First-principles data

PET-OMat-S (machine-learned potential) predicts that zircon-type VYO4 (+2% biaxial strain in the (100) plane) has a strain energy per atom of 9.343 meV/atom and an average of the two in-plane principal stresses (tension taken as positive) of 5.235 GPa. r²SCAN gives PdNiK4S4 [No. 12] (-1.2% biaxial strain in the (001) plane) a strain energy per atom of 1.473 meV/atom and an average of the two in-plane principal stresses (tension taken as positive) of -0.773 GPa. SevenNet-l3i5+D3(BJ) (machine-learned potential) gives ordered In0.8Al0.2P0.2As0.8 [No. 8] (+2% biaxial strain in the (001) plane) a strain energy per atom of 5.931 meV/atom and an average of the two in-plane principal stresses (tension taken as positive) of 1.761 GPa. PET-OMAD-S (machine-learned potential) predicts that Ba2AlGaSn2H2 [P3m1] (+0.75% uniaxial strain along [0001]) has a strain energy per atom of 0.138 meV/atom and a σ_uniaxial (tensile > 0) of 0.257 GPa. r²SCAN gives YNaRbCsCl6 [No. 216] (-0.8% biaxial strain in the (001) plane) a strain energy per atom of 0.979 meV/atom and an average of the two in-plane principal stresses (tension taken as positive) of -0.447 GPa. LDA gives RbLi3S2 [C2/m] (+0.75% biaxial strain in the (100) plane) a strain energy per atom of 0.441 meV/atom and an average of the two in-plane principal stresses (tension taken as positive) of 0.404 GPa. PET-OMat-S (machine-learned potential) predicts that Fe2PtNi3 [P4/mmm] (-0.8% biaxial strain in the (001) plane) has a strain energy per atom of 1.097 meV/atom and an average of the two in-plane principal stresses (tension taken as positive) of -1.860 GPa. PET-OMat-S (machine-learned potential) gives Ru3Cr [No. 221] (+2.4% uniaxial strain along [001], other dimensions held) a strain energy per atom of 8.331 meV/atom and a σ_uniaxial (tensile > 0) of 8.205 GPa.